First-principles data

We ran revTPSS on C15 YFe₂ and found that its net magnetic moment μ is 1.09 μB/atom. Experimentally, YFe2 (Fd-3m) has a saturation moment per atom of 0.97 μB.

When zircon-type GdVO₄ is calculated with PBE+U (remark: in its own antiferromagnetic order), the net magnetic moment μ is 0.00 μB/atom.

When perovskite KCoF₃ (space group #221) is calculated with RPBE (remark: in its own antiferromagnetic order), the net magnetic moment μ is 0.00 μB/atom.

When CuSO₄ (space group #62) is calculated with r2SCAN+rVV10 (remark: in its own antiferromagnetic order), the net magnetic moment μ is 0.00 μB/atom.

When spinel FeCr2S4 (space group Fd-3m) is calculated with B3LYP, the net magnetic moment μ is 0.29 μB/atom. When FeCr2S4 (Fd-3m) is measured, the saturation moment per atom is 0.214 μB (spinel).

When FeGe(OH)₆ (space group #1) is calculated with LAK, the net magnetic moment μ is 0.14 μB/atom.

When half-Heusler NbFeSb is calculated with r2SCAN+rVV10, the net magnetic moment μ is 0.00 μB/atom.

We ran optB88-vdW on Fe₂GeO₄ (space group #227) and found that its net magnetic moment μ is 1.14 μB/atom.